First-principles data

Compound	Symmetry	Theory	CIELAB lightness L*	a* coordinate in CIELAB color space	Colour coordinate b*	Metric chroma C*ab
Nb4C3S	P6_3/mmc	r2SCAN meta-GGA	84	-5	10	11
B2 ScMg	Pm-3m	r2SCAN meta-GGA	81	-4	1	5
BaMgPtZn2	Imm2	r2SCAN meta-GGA	83	0.00	11	11
TaVMn2Fe2Ge2	P-4m2	r2SCAN meta-GGA	80	0.00	2	2
La2CoAgIn	P4/mmm	r2SCAN meta-GGA	75	6	0.00	6
TiRh6Ge	P4/mmm	r2SCAN meta-GGA	86	0.00	-1	1
Y2Zr3Ir2	C2/m	r2SCAN meta-GGA	77	1	5	5
TaNiRuIr	Pmmm	r2SCAN meta-GGA	82	0.00	-4	4
PtAsS	P213	r2SCAN meta-GGA	66	-6	-6	8
CaAgSn2S4	P2/m	r2SCAN meta-GGA	61	2	2	3
LaPdPO	P4/nmm	r2SCAN meta-GGA	63	-11	1	11
HfBi	Cmcm	r2SCAN meta-GGA	76	0.00	3	3
Sc2Cu2In	P4_2/mnm	r2SCAN meta-GGA	77	-1	0.00	1
HfZrCuSi4	Cmcm	r2SCAN meta-GGA	78	1	1	1
Au7Zn3Ga	C2/m	r2SCAN meta-GGA	91	-1	4	4
Ni3Al2	P63/mmc	r2SCAN meta-GGA	84	2	7	7